Computed values

Within HSE06-D3(BJ)//r2SCAN+rVV10, the reaction Mg-O-H* + TiCl4 → Mg-O-TiCl3* + HCl (next cycle's ligand exchange; following O-H* + MgCp2 → O-Mg(C5H5)* + CpH and then O-Mg(C5H5)* + H2O → O-Mg(OH)* + CpH; the grafted Mg is bonded to two O and one OH of the surface) on (101) face of α-cristobalite (SiO2) bearing 4.9 single silanols (≡Si–OH) per square nanometre (lateral cell size 1.63 nm²) (remark: r2SCAN+rVV10 missed its lab check on barriers; the reference surface relaxed to a lower form; the starting fragment isn't quite the equation's) is found to have a barrier height measured from the separated reactants of -0.68 eV and a reverse barrier from the adsorbed products of 0.35 eV.
adsorbed CF2C(O)CHC(CF)O on θ-CuAl2(101) with mixed Al/Cu termination was studied in rev-vdW-DF2 (remark: this method missed its lab check), where its energy of formation from H2O(g), CH4(g), HF(g) and H2(g) equals 8.09 eV.
the formation of RhH2(SiCl3)(CO)3 from RhH(CO)3 and SiHCl3 by gas-phase oxidative addition was studied in transition-state theory with Eckart tunneling on r2SCAN-D4//ωB97X-D3(BJ) (remark: the same calculation in ωB97M-V missed its lab check on rates; overstated, as the saddle lies below the reactants; may be far slower at low pressure), where its log10 k_HPL at 100 °C (k in cm³/molecule/s) equals -12.6, its log10 k_HPL at 200 °C (k in cm³/molecule/s) equals -13.2, its log10 k_HPL at 300 °C (k in cm³/molecule/s) equals -13.6 and its log10 k_HPL at 400 °C (k in cm³/molecule/s) equals -13.9.
Se on C's site in C (space group Fd-3m) (charge -1, spin 1/2, about Cs symmetry, nucleus: C with 3 C at 1.51 to 1.52 Å and 1 Se at 1.87 Å, 1.87 Å from the atom with the most spin, the higher in isotropic coupling's size of 2 such) was studied in r2SCAN on HSE06 geometries (remark: this charge is never the stable one; probably depends on the cell's size; in a test radical the isotropic part was over 25% off the all-electron value), where its isotropic ¹³C hyperfine coupling constant equals 139 MHz and its axial component b of the carbon-13 hyperfine tensor (A∥ = a + 2b) equals 8.44 MHz.
Au on Al's site in wurtzite AlN (space group P63mc) (charge +1, spin 3/2, about C3v symmetry, nucleus: N with 3 Al at 1.89 to 1.91 Å and 1 Au at 2.11 Å, 2.11 Å from the atom with the most spin, mean of 3 alike) was studied in DD-PBE0 on HSE06 geometries, where its isotropic hyperfine parameter A_iso of ¹⁴N equals 5.55 MHz, its ¹⁴N anisotropic hyperfine constant b (A∥ = a + 2b) equals 6.16 MHz, its ¹⁴N nuclear quadrupole coupling constant equals 4.31 MHz and its spin density integrated over the atom's Voronoi cell equals 0.460 electrons.
Within harmonic transition-state theory on rev-vdW-DF2, the surface reaction AlH(CH3)2Cl_ads → AlH(CH3)2_ads + Cl_ads on RuAl(110), Al/Ru termination (remark: this method missed its lab check on barriers; the saddle is mainly another motion than the bond's breaking; further bonds break past the saddle) is found to have a log₁₀ of the forward rate constant kf (s⁻¹) at 200 °C of 13.0, a log₁₀ of the forward rate constant kf (s⁻¹) at 300 °C of 13.1, a log₁₀ of the forward rate constant kf (s⁻¹) at 400 °C of 13.1 and a 300 °C reverse rate constant per site at unit coverages, log10(k/s⁻¹) of 8.3.
A Ca-for-Ga substitution (Ca_Ga) in beta-gallia (6-fold O-coordinated Ga site, mean distance 2.00 Å, total magnetic moment 1 μB for q = 0 and 0 μB for q = -1) was studied in DD-r2SCAN (remark: the host also self-traps holes; such values missed their lab check), where its Eem for hole capture at q = -1 (vertical, if radiative) equals 0.35 eV and its vertical valence-band-to-defect transition energy, initial charge 0 equals 3.01 eV.
The Ti–N complex (Ti_Si–N_i) in 4H-carborundum (4H polytype, charge 0, spin 1/2, on the quasi-cubic site of Si, about Cs symmetry, nucleus: C with 4 Si at 1.85 to 1.90 Å, 2.56 Å from the atom with the most spin, mean of 2 alike) was studied in hybrid DFT (HSE06), where its principal ¹³C hyperfine coupling constant of smallest magnitude equals 15.8 MHz, its principal ¹³C hyperfine coupling constant of intermediate magnitude equals 16.0 MHz, its A(¹³C) principal value (largest in magnitude) equals 27.1 MHz and its core-polarization contribution to the ¹³C isotropic hyperfine coupling constant equals -3.35 MHz.
Within r2SCAN+rVV10, Ag-doped polar orthorhombic HfO2 (Pca2₁) with Ag on 6.25% of cation sites and charge-compensating vacancies on 4.69% of O sites (at zero stress, single quasirandom Hf30Ag2O61 supercell without domain walls, tensor axes: 1 long axis, 3 along P (P = 0 in fluorite)) (remark: not checked against measurements) is found to have a piezoelectric coefficient e33 of -0.83 C/m², a piezoelectric coefficient e31 of 0.08 C/m², a piezoelectric coefficient e32 of -1.40 C/m², a piezoelectric coefficient e15 of 0.32 C/m² and a piezoelectric coefficient e24 of 0.81 C/m².
Within rev-vdW-DF2, a bilayer of MoSiGeN4 (N-Si-N-Mo-N-Ge-N from the bottom) on MoSiGeN4 (N-Ge-N-Mo-N-Si-N from the bottom) in AbBcBbA AbBcBbA stacking (stacking notation starts at the bottom, capitals mark anions) (remark: not checked against measurements) is found to have a total energy relative to AbBcBbA BcCaCcB stacking of 63.20 meV per unit cell and an interlayer separation measured between the facing planes of atoms of 3.514 Å.
Within RPBE on rescaled PBEsol geometries, the Si impurity on the (111) surface of aluminium (space group Fm-3m, no. 225) (unreconstructed stepped (332) surface with 13.1 Å wide terraces separated by close-packed, {111}-microfaceted B steps, one Si every 8.5 Å along the step direction) (remark: the same calculation in r2SCAN+rVV10 missed its lab check; sensitive to the k-mesh) is found to have a step binding energy (most stable step site vs. most stable terrace site, positive if the step is favored) of 0.34 eV, a shift in step-edge energy per unit length for terrace-to-step transfer of silicon of -39 meV/Å, a log₁₀ of the step/terrace Boltzmann population ratio per site at 25 °C (lowest-energy site of each, dilute limit) of 5.7, a log₁₀ of the step/terrace Boltzmann population ratio per site at 200 °C (lowest-energy site of each, dilute limit) of 3.6 and a log₁₀ of the step/terrace Boltzmann population ratio per site at 400 °C (lowest-energy site of each, dilute limit) of 2.5.
Within HSE06 ΔSCF on r2SCAN+rVV10 geometries, a Si atom (in C4H12NSi; bonded to 2 H and N, and to O of the surface) of the adsorbed product of the step O-H* + SiH2(NEt2)2 → O-SiH2(NEt2)* + HNEt2 on hydroxylated monoclinic HfO2(-111) slab carrying 2.3 terminal OH groups, 2.3 bridging OH groups and 2.3 H2O molecules per square nanometer of surface (adsorbed at a surface density of 0.76 × 10¹⁴ per cm²) (remark: its lab check passed, but had no case like this; the product may have lower forms) is found to have a Si 2p3/2 core ionization energy (relative to the vacuum level of the surface with no adsorbate, calibrated using one experimental peak) of 105.94 eV.